Calculated properties

## single Hf adatom at a close-packed step on the Nb(110) surface
r²SCAN+rVV10 results
remark: this method missed its lab check on barriers; the slab's magnetism may be an artefact
activation energy for adatom hopping along the foot of the step: 0.331 eV
push-out barrier for step descent, from the upper edge: 0.476 eV